Al2Ag2Se3S (space group C2) was studied in DD-RSH-CAM with spin-orbit coupling, where its calculated lowest direct band-to-band transition energy minus band gap in DD-RSH-CAM equals 0.00 eV.